Calculated properties

| Crystal | Symmetry | Method | Result |
|---|---|---|---|
| FeOsRhGe | F-43m | PBEsol | N(E) within ~0.2 eV of E_F 0.823 states/eV per atom; average Fermi velocity 2.533 10⁵ m/s; spin polarisation near the Fermi level -50.61 %; isotropic shear modulus μ (Hill approximation) 81.57 GPa; polycrystalline Young's modulus (Hill) 220.8 GPa; elastic modulus C11 319.9 GPa |
| Nb4InC2Se | P-6m2 | PBEsol | N(E) within ~0.2 eV of E_F 0.384 states/eV per atom; isotropic shear modulus μ (Hill approximation) 104.8 GPa; polycrystalline Young's modulus (Hill) 263.8 GPa; elastic modulus C11 308.6 GPa; elastic modulus C12 82.75 GPa; elastic modulus C13 142.1 GPa |